First-principles data

orthorhombic AuIn3La6 [Pnnm], 197Au Mössbauer effect
functional: r²SCAN
quadrupolar splitting for Au: 5.21 mm/s
EFG Vzz (Au): 49.1 ×10²¹ V/m²
electric field gradient asymmetry η at the gold nucleus: 0.02

triclinic BaO8RhS2 [P-1]
functional: r²SCAN
effective electron mass at 15° to the a* axis: 13 m_0
me* at 9° from b: 22 m_0

BaLaMn2O6 [P4/mmm]
functional: r²SCAN
Curie temperature TC: 337 K
mean-field ordering temperature: 400 K
asymptotic Curie temperature: 400 K
bandwidth of spin-wave excitations: 96 meV
Dsw: 353 meV Å²
magnetic exchange stiffness (Aex): 8.3 pJ/m
expt.: Curie temperature = 335 K (A-site-ordered double perovskite, approximate)

hexagonal ordered W0.75Mo0.25Te0.5Se1.5 [P-6m2], n-type carriers
functional: HSE06 + SOC
maximum power factor divided by relaxation time at room temperature: 25 ×10¹⁰ W/(m K² s)
maximum power factor divided by relaxation time at 600 K: 50 ×10¹⁰ W/(m K² s)
maximum power factor divided by relaxation time at 900 K: 74 ×10¹⁰ W/(m K² s)

monoclinic BiEuO6Ra2 [C2/m]
functional: r²SCAN
EFG Vzz (Ra): -1.58 ×10²¹ V/m²
electric field gradient asymmetry η at the radium nucleus: 0.56
EFG Vzz (Bi): -0.48 ×10²¹ V/m²
electric field gradient asymmetry η at the bismuth nucleus: 0.27
Bi quadrupolar coupling magnitude: 4.89 MHz
highest Bi NQR frequency: 0.811 MHz

monoclinic CeClH2O2 [P21/m]
functional: HSE06
computed bandgap energy: 4.31 eV

monoclinic Ca5Pt2Sn5 [C2/m]
functional: r²SCAN
EFG Vzz (Pt): 23.0 ×10²¹ V/m²
electric field gradient asymmetry η at the platinum nucleus: 0.29

Ca3WO6 [R-3], W vacancy, site 3a at 0 0 0, in the growth that favours it most
functional: r2SCAN with HSE06 band edges
ΔHf (EF = E_VBM + Eg/2): 8.18 eV

orthorhombic BaGeSr [Pnma], p-type transport
functional: HSE06 + SOC
300 K Seebeck coefficient when doped to 1e+21 carriers per cubic centimeter: 38 uV/K

orthorhombic InMnS4Zn [Imma]
functional: r2SCAN + SOC
magnetic anisotropy constant K: 0.070 MJ/m³
MAE: 0.061 meV per magnetic atom
anisotropy field: 0.53 T
hardness parameter κ: 0.89
upper limit of the energy product: 22 kJ/m³

CaN [C2/m], at 600 K
functional: r²SCAN
4ph percentage of the scattering rate of heat-carrying modes: 8
wave-like tunneling share of κL in percent: 9

orthorhombic CoFeIrV [Pmmm]
functional: r2SCAN + SOC
orbital moment μL of Ir for spins parallel to the a axis: 0.055 μB

orthorhombic AuO4Te [Cmmm]
functional: r2SCAN+rVV10
EFG Vzz (Au): -8.21 ×10²¹ V/m²
electric field gradient asymmetry η at the gold nucleus: 0.47
Au quadrupolar coupling magnitude: 109 MHz
highest Au NQR frequency: 56.3 MHz
electric field gradient asymmetry η at the tellurium nucleus: 0.15

TlMnVCl6 [C2]
functional: r2SCAN + SOC
orbital magnetic moment of manganese with spins along the b axis: 0.004 μB
orbital moment of Mn with magnetisation in the [−0.16 0 1] direction: 0.005 μB
orbital moment of V with magnetisation in the [−0.16 0 1] direction: -0.036 μB

monoclinic S3SnZr [P21/m]
functional: r2SCAN+rVV10 shifted to the HSE06 gap
absorption coefficient at 589 nm from direct transitions: 23 per μm

trigonal Ba3Fe2O8Y [P-3m1]
functional: HSE06
max. abs. magnetic moment per Fe atom (within atomic spheres): 3.79 μB
max. abs. magnetic moment per O atom (within atomic spheres): 0.22 μB

tetragonal Co3Ni12Pt [P4/mmm]
functional: r2SCAN + SOC
orbital moment μL of Pt for spins parallel to the c axis: 0.105 μB
orbital moment μL of Pt for spins parallel to the a axis: 0.107 μB

orthorhombic Au2LaZn [Pnma]
functional: r²SCAN
EFG Vzz (Au): -20.6 ×10²¹ V/m²
electric field gradient asymmetry η at the gold nucleus: 0.18

monoclinic C4H5LiO2 [C2/c], p-type transport
functional: r2SCAN + SOC
900 K Seebeck coefficient when doped to 1e+21 carriers per cubic centimeter: 153 uV/K

cubic FeGeMnTa [F-43m]
functional: r²SCAN
polaron-renormalized electron effective mass: 0.42 m_0

amorphous In14Te86
functional: r²SCAN
ε(0): 31.052

CuGaSe2(110)/SiGe(110)
functional: r2SCAN+rVV10
remark: not checked against measurements
valence-band edge of the film above that of the substrate: -0.34 eV
conduction-band edge of the film above that of the substrate: -0.45 eV

La4RhIrSe2 [P2/m], 193Ir Mössbauer spectrum
functional: r2SCAN+rVV10
quadrupolar splitting for Ir: -1.92 mm/s
EFG Vzz (Ir): -12.4 ×10²¹ V/m²
electric field gradient asymmetry η at the iridium nucleus: 0.21

monoclinic SbScSe3 [P21/m], Gd-for-Sb substitution, in the growth that favours it most
functional: r2SCAN+rVV10 with HSE06 band edges
ΔHf (EF = E_VBM + Eg/2): 0.29 eV

Sc2IrAl [P4/mmm]
functional: r²SCAN
EFG Vzz (Ir): -9.30 ×10²¹ V/m²
electric field gradient asymmetry η at the iridium nucleus: 0.00

orthorhombic BaSeTe [Imm2], n-type carriers
functional: HSE06 + SOC
600 K Seebeck coefficient when doped to 1e+19 carriers per cubic centimeter: -8 uV/K
600 K Seebeck coefficient when doped to 1e+21 carriers per cubic centimeter: 0 uV/K

orthorhombic CrMgO4 [Cmcm], O vacancy, site 8f at 0 0.25 0.04
functional: r2SCAN with HSE06 band edges
remark: further charges may be stable
(+/0) charge transition level above the VBM: 2.49 eV
donor ionization energy (+/0): 1.30 eV

orthorhombic CdCu2S2Se2Si [Fmm2], p-type transport
functional: HSE06 + SOC
600 K Seebeck coefficient when doped to 1e+18 carriers per cubic centimeter: 722 uV/K
600 K Seebeck coefficient when doped to 1e+19 carriers per cubic centimeter: 524 uV/K
600 K Seebeck coefficient when doped to 1e+20 carriers per cubic centimeter: 334 uV/K
600 K Seebeck coefficient when doped to 1e+21 carriers per cubic centimeter: 170 uV/K

hexagonal AuCaP [P63/mmc]
functional: HSE06 + SOC
intrinsic electrical conductivity divided by the relaxation time at room temperature: 4.3 ×10¹⁸ per Ω m s
intrinsic electrical conductivity divided by the relaxation time at 600 K: 7.2 ×10¹⁸ per Ω m s
intrinsic electrical conductivity divided by the relaxation time at 900 K: 12 ×10¹⁸ per Ω m s

Cs2Al2O(PO4)2 [P-1], at 300 K
functional: r²SCAN
lattice contribution to the thermal conductivity: 1.5 W/m-K
lattice thermal conductivity without isotope scattering: 1.5 W/m-K
lattice thermal conductivity of a polycrystal with 100 nm grains: 1.4 W/m-K
thermal diffusivity of the lattice: 0.92 mm²/s
heat-capacity-weighted anharmonic phonon linewidth as a percentage of frequency: 3.4

cubic Ba4NaO12Sb3 [Im-3m], Ba-on-Na antisite defect, in the growth that favours it most
functional: r2SCAN with HSE06 band edges
remark: further charges may be stable
ΔHf (EF = E_VBM + Eg/2): 0.02 eV

tetragonal Ag2BaO2 [I41/amd], F-for-O substitution, in equilibrium with the phases into which the crystal would decompose
functional: r2SCAN with HSE06 band edges
charge-state +1 formation energy (EF at the VB maximum): 0.56 eV